DFT results

compound & space group & case & method & remark & dissolution energy of Mo with elemental bulk Mo and Ta as reference states [eV] \\
\hline
Ta4N3 & I4/mmm & Mo on Ta's site, an ordered alloy, the lowest of the inequivalent sites & DFT-r2SCAN & not checked against measurements & 1.13 \\